Computed values

We ran r2SCAN-D4/SMD//B3LYP-D4 on the aqueous cleavage of the Si-O bond of Si(OH)2-O in the ring Si(OH)2O(SiH2O)4 (a cluster model of SiO2) by HO2⁻ (keeping its O-O bond) (3 further explicit waters, etchant at 1 mol/L, associative path) (remark: this method missed its lab check; the change with temperature is unreliable) and found that its log10 of the Eyring rate per bond in s⁻¹ (80 °C, 1 mol/L of etchant) is 4.6.